Within PBEsol ΔSCF on r²SCAN+rVV10 geometries, an O atom (in CH3O; bonded to C, and to Si of the surface) of reacted SiPh(OMe)3 (split into C8H11O2Si (on O) and CH3O (on Si)) on dried a-SiO2 slab with a free OH coverage of 1.4 nm⁻² and strained Si exposed at the surface (surface coverage 0.69 nm⁻²) (remark: not checked against measurements; one small patch, and a learned potential made the glass; the surface is metastable, as it has a lower form; other products may be lower) is found to have a core-level O 1s binding-energy shift (relative to O bonded to C and Si in gaseous SiPh(OMe)3) of -0.36 eV.
An H atom (neighbours Zn at 1.63 Å (which has 3 O), Ga at 1.85 Å (4 O); nearest O at 2.50 and 2.60 Å) at an O vacancy with one H 3.8 Å away (charge -1; as H on metal; the missing O was bonded to 1 In, 1 Ga and 2 Zn; the metals nearest to the vacant site are Zn at 1.6 Å, In at 1.6 Å, Zn at 2.1 Å, Zn at 2.4 Å and Ga at 2.9 Å) in a-InGaZnO (In:Ga:Zn = 1:1:4) was studied in LAK on r²SCAN geometries (remark: such values missed their lab check, which had only other elements; a learned potential made the glass; it may ionize in a larger cell; metals trap two of the electrons, and in HSE06 such forms are almost never as stable as charge +1), where its NQCC C_Q for ²H equals 0.051 MHz and its asymmetry parameter of the nuclear quadrupole interaction equals 0.65.
Within PBEsol on HSE06 geometries, a defect pair of substitutional Sc on the Si site and substitutional vanadium on the Si site in 4H-SiC (4H, q = +1, S = 1/2, Si(k)–Si(k) sites, approx. C1 symmetry) is found to have a net spin magnetization summed over all C sites of 0.85 electrons, a net spin magnetization summed over all Sc sites of 0.08 electrons, a net spin magnetization summed over all Si sites of 0.07 electrons and a net spin magnetization summed over all V sites of 0.00 electrons.
Within HSE06 on r²SCAN geometries, an O atom (bonded to 1 In and 2 Ga; 3.50 Å from the defect) at an O vacancy (charge 0; the missing O was bonded to 3 In and 1 Ga; nearest metals In at 1.7 Å, In at 2.0 Å, In at 2.4 Å, Ga at 2.4 Å and Ga at 3.4 Å) in amorphous oxide of In and Ga in the atomic ratio 1:1 (remark: such values missed their lab check; a learned potential made the glass) is found to have a C_Q(¹⁷O) of 5.21 MHz.
A surface N atom (bonded to 2 Si, and to Hf of the adsorbate; 1.5 Å below the adsorbate-free surface's top heavy atom) beside the adsorbed product of the step Hf-N-H* + Si2Cl6 → Hf-N-Si(SiCl3)Cl2* + HCl (earlier: HfCl4 binds at N-H and loses Cl as HCl, then NH3 replaces the grafted group's Cl with NH2, releasing HCl (three times); SiCl3 = trichlorosilyl) on β-Si3N4(0001) surface with 6.0 NH2 and 6.0 NH groups per nm² (surface coverage 0.67 nm⁻²) was studied in r²SCAN on r²SCAN+rVV10 geometries (remark: the product may have lower forms), where its net Bader charge of the nitrogen atom in the ground state equals -2.16 e and its Bader charge on core-ionised N, counting the hole's positive charge equals -1.63 e.
Within r²SCAN-D4/SMD//B3LYP-D4, the aqueous cleavage of the Sn-O bond of Sn(CH3)2(OH)-OSn(OH)2CH3 (a cluster model of a tin-oxo resist) by OH⁻ (3 further explicit waters, etchant at 1 mol/L, hydrolysis) (remark: this method missed its lab check; no saddle was found, so a constrained structure stands in for it; includes the metal's uptake of water; the metal may hold too few waters; forms with a further bridge, which can be much lower, were left out) is found to have a Gibbs free energy of activation for Sn–O bond cleavage at 25 °C relative to the separated reactants of -19.6 kJ mol⁻¹.
Within r²SCAN ΔSCF on r²SCAN+rVV10 geometries, a surface Hf atom (bonded to 6 O, and to F of the adsorbate; 0.9 Å below the adsorbate-free surface's top heavy atom; one of 2 alike) beside reacted F2 (split into 2 × F (on Hf)) on HfO2(001) (monoclinic, hydroxylated, bridging OH at 7.6 nm⁻²) (surface coverage 0.95 nm⁻²) (remark: its lab check passed, but had no case like this; its calibration, in a metal, may not carry over; other products may be lower; less sure for a transition metal in a compound) is found to have a BE(Hf 4f7/2) relative to E_vac of the surface prior to adsorption (single-line experimental calibration) of 21.27 eV.
An O atom (bonded to 1 Ga and 2 Zn at 1.85 to 1.92 Å) (the lower in coupling of 2 such) in a-InGaZnO (In:Ga:Zn = 1:3:6) (non-defective cell, melt-quench realization 6) was studied in r2SCAN (remark: such values missed their lab check; a learned potential made the glass), where its C_Q(¹⁷O) equals 5.36 MHz and its asymmetry parameter of the nuclear quadrupole interaction equals 0.22.
Within harmonic transition-state theory on RPBE//rev-vdW-DF2, the dissociation of adsorbed Al(C2H5)F into adsorbed Al(C2H5) and F on the Al/Ru-terminated RuAl(110) surface is found to have a log10 of the forward rate constant in s⁻¹ at 200 °C of 8.6, a log10 of the forward rate constant in s⁻¹ at 300 °C of 9.6, a log10 of the forward rate constant in s⁻¹ at 400 °C of 10.2 and a log10 of the backward rate constant in site⁻¹ s⁻¹ at 300 °C and unit coverages of 13.1.
Within HSE06, Si on the Hf site in HfSiO4 (I4_1/amd) (total magnetic moment 1 μB for q = -1 and 0 μB for q = -2) is found to have a double acceptor level (-1/-2) above E_v of 5.38 eV and a double acceptor level (-1/-2) below E_c of 1.86 eV.
Cr on Ga's site in zinc-blende GaAs (F-43m) (charge 0, spin 3/2, about C3v symmetry, nucleus: Ga with 4 As at 2.44 to 2.46 Å, 3.97 Å from the atom with the most spin, mean of 3 alike) was studied in r²SCAN on HSE06 geometries (remark: the isotropic part lacks core polarization; in a test radical the isotropic part was over 25% off the all-electron value), where its gallium-69 contact hyperfine constant equals 18.2 MHz and its Ga-69 dipolar hyperfine constant A_dip (A∥ = A_iso + 2A_dip) equals -0.23 MHz.
Within r²SCAN+rVV10, the reaction Si-O + H2 → Si-H + H-O of one molecule with one Si-O bond in MgSiO3 with an amorphous structure (d(Si–O) = 1.63 Å, chosen as typical, attacked SiO_4 site, leaving O coordinated by 1 Si and 2 Mg (117°, 125° to the bond), molecule beside the bond, unreacted) (remark: a learned potential made the glass) is found to have a Bader effective charge of the Si being attacked of 3.22 e, a leaving O Bader charge of -1.63 e, a Bader effective charge of the attacking H atom from the molecule of -0.04 e and a transferred-H Bader charge of 0.01 e.
V solute in Nb2N (P-31m) (chemical-potential range limited by precipitation of the pure elements or by vacancies forming spontaneously, without other compounds as competing phases) was studied in r2SCAN (remark: this method missed its lab check), where its activation energy for Nb-vacancy-mediated diffusion at equilibrium under Nb-rich conditions, referenced to the most stable site equals 5.76 eV and its activation energy for Nb-vacancy-mediated diffusion at equilibrium under N-rich conditions, referenced to the most stable site equals 4.18 eV.
Within LAK on r²SCAN geometries, an O atom (bonded to 3 In and 1 Ga; 3.07 Å from the defect) at interstitial H (charge -1; as H on metal; nearest metals Ga at 1.5 Å, Ga at 2.7 Å, Ga at 2.9 Å, In at 3.2 Å and Ga at 3.3 Å) in amorphous oxide of In and Ga in the atomic ratio 1:5 (remark: such values missed their lab check; a learned potential made the glass; usually not the lowest form at this charge; includes a lasting rearrangement of the glass; the sign means little, as η is near 1) is found to have a C_Q(¹⁷O) of 1.34 MHz.
the aqueous Si(SiH3)3-SiH3 + H3O⁺ reaction (acid hydrolysis of the Si–Si bond in a cluster model of silicon) (microsolvated by 3 additional H2O, c(etchant) = 1 mol/L, dissociative path) was studied in LC-ωPBE-D3(BJ)/SMD//B3LYP-D4 (remark: this method missed its lab check; probably too high, as the hydronium must stay beside the bond), where its Gibbs free energy of association of the separated reactants into the reactant complex at 25 °C equals 33.7 kJ mol⁻¹, its Gibbs energy of the first transition state relative to the separated reactants (Si-Si breaks and 2 H transfers, 25 °C) equals 216.9 kJ/mol, its ΔG(intermediate) vs. separated reactants (bond broken, site left vacant, 25 °C) equals 184.5 kJ mol⁻¹, its ΔG(separated reactants → TS2) for Si–O bond formation with transfer of H at 25 °C equals 196.2 kJ mol⁻¹ and its ΔG of the product complex vs. separated reactants (25 °C) equals 18.1 kJ mol⁻¹.
Within ωB97M-V/SMD//B3LYP-D4, Ge–O bond cleavage in Ge(OH)3-OSiH3 (a cluster model of SiGe oxide) by aqueous OH⁻ (1 M etchant, 4 more waters treated explicitly, associative channel, distinct from the lowest-lying path found) (remark: this method missed its lab check) is found to have an activation free energy at 25 °C (largest rise from the reactants or any earlier minimum) of 30.1 kJ mol⁻¹.